First-principles data

Calculations on ordered AuGaTe₁.₅Se₀.₅ (C2) (biaxially strained by -1.2% in the (001) plane) with r2SCAN (remark: without LO-TO splitting) yield an ω_max(Γ) of 221 cm-1.